Simulation summary

TlSn2SbO8 (Immm) was studied in r2SCAN+rVV10, where its calculated E_g equals 0.77 eV. In the lab, TaN (Fm-3m) shows a band gap of 0 eV (NaCl type, a metal, no gap). Within HSE06, delta-TaN (Fm-3m) is found to have a calculated E_g of 0.00 eV. BeCrN2 (R3m) was studied in HSE06, where its calculated E_g equals 1.01 eV. Within HSE06, Bi2AuO4Br (P4/mbm) is found to have a calculated E_g of 2.27 eV. Within HSE06, BaLu2PtO5 (P4/mbm) is found to have a calculated E_g of 4.13 eV. GeV5O12 (Cmmm) was studied in r2SCAN, where its calculated E_g equals 0.00 eV. Within G0W0 with spin-orbit coupling, TlInCl2 (Pnma) is found to have a calculated E_g of 2.86 eV. Within HSE06, LiMnAs (Pnma) is found to have a calculated E_g of 1.32 eV. Within HSEsol, MoSCl (F-43m) is found to have a calculated E_g of 1.82 eV. CsMnFeSe3 (C2221) was studied in HSE06, where its calculated E_g equals 1.53 eV. Within HSE06, LiC6I (P3m1) is found to have a calculated E_g of 0.19 eV. As measured, CuAlS2 (I-42d) has a band gap of 3.4 eV. Within DD-r2SCANH with spin-orbit coupling, chalcopyrite CuAlS2 (I-42d) is found to have a calculated E_g of 3.49 eV. Cs2PbO3 (Cmcm) was studied in GW (G₀W₀@HSE06), where its calculated E_g equals 3.84 eV. Ra2BaTeO6 (R-3) was studied in HSE06, where its calculated E_g equals 4.98 eV. Within r2SCAN+U, CrWO4 (Cmmm) is found to have a calculated E_g of 0.78 eV. Within HSE06, Cs2PdBr4 (I4/mmm) is found to have a calculated E_g of 2.90 eV.